| formula | space group | method | energy of formation [eV per atom] |
|---|---|---|---|
| Ca6MoH12 | R-3 | r2SCAN+rVV10 | -0.54 |
| PdPb2 | Fm-3m | r2SCAN+rVV10 | -0.19 |